First-principles data

With r2SCAN+rVV10 shifted to the HSE06 gap, we obtain for Ba2Sr4N3I3 [P-3m1] a calculated energy difference ΔE (absorption onset minus band gap) of 0.80 eV, a photon energy hν at the 10 per micron onset of direct absorption of 3.12 eV, a direct absorption coefficient at 589 nm of 0.27 per μm and a maximum theoretical PV efficiency for a 0.5-micrometer-thick absorber (direct absorption only) of 10.3 %.